Simulation summary

AuZn intermetallic (R-3m, No. 166); AM05; calculated VBM–CBM gap 0.00 eV [experimental value: AuZn (CsCl type, Pm-3m): band gap = 0 eV (a metal, no gap)]
Ge2InSbTe5 (Cm); HSE06; calculated VBM–CBM gap 0.00 eV
Y2GeSiO7 (Cm, No. 8), +1.5% [001] uniaxial strain; HSE06@PBE; calculated VBM–CBM gap 6.17 eV
CsCaI2Br (Pmmm), +2% biaxial strain in the (001) plane, other dimensions held; HSE06@PBE; calculated VBM–CBM gap 4.72 eV
RbKSe3 (Cmc21); PBEsol; calculated VBM–CBM gap 0.68 eV
MgPbF4 (Pmn21); HSE06@PBE; calculated VBM–CBM gap 5.78 eV
calcium cobalt chloride (CaCoCl5) (C2/c, No. 15); PBEsol; calculated VBM–CBM gap 0.00 eV
zinc-blende SiGe; HSE06; calculated VBM–CBM gap 1.13 eV [experimental value: Si0.5Ge0.5 (alloy, amorphous): optical gap = 1.43 eV (film, hydrogenated a-Si,Ge:H, about 50 at.% Ge, magnetron sputtered, Tauc plot)]
hydrogen bromide (I4mm, No. 107); HSE06@PBE; calculated VBM–CBM gap 5.41 eV
ScInAlN3 (P3m1); GW (G₀W₀@PBE); calculated VBM–CBM gap 2.81 eV
sodium nickel oxide (Na2NiO2) (P2_1/m, No. 11); HSE06; calculated VBM–CBM gap 3.48 eV
manganese tungsten fluoride (MnWF6) (R-3, No. 148); PW91; calculated VBM–CBM gap 0.00 eV
lithium beryllium nitride (LiBeN) (P2_1/c, No. 14); HSE06@PBE; calculated VBM–CBM gap 3.90 eV
MnCoPdNi intermetallic (Pmm2, No. 25), biaxial ε∥ = +2%, (010) plane; r²SCAN; calculated VBM–CBM gap 0.00 eV
Ge2As2Te5 (P-3m1); r²SCAN; calculated VBM–CBM gap 0.28 eV
GeSb2STe3, two-dimensional crystal, +1.6% uniaxial strain along the shortest lattice vector, other dimensions fixed; HSE06; calculated VBM–CBM gap 0.36 eV